## La5YAg4 [No. 123], (110) facet, film thickness 5.3 Å
HSE06 results
remark: doubtful: it includes the strain energy of another functional's geometry
surface energy: 0.77 J/m²

## CoPtCu4 [No. 164], (10-10) facet, film thickness 6.7 Å
HSE06 results
remark: doubtful: it includes the strain energy of another functional's geometry
surface energy: 1.56 J/m²

## La2Ni3Ge [No. 187], (11-20) facet, film thickness 6.1 Å
HISS results
remark: doubtful: it includes the strain energy of another functional's geometry
surface energy: 1.36 J/m²

## CaYPt2 [Fm-3m], (110) surface, 7.3 Å film
HSEsol results
remark: doubtful: it includes the strain energy of another functional's geometry
surface energy: 1.06 J/m²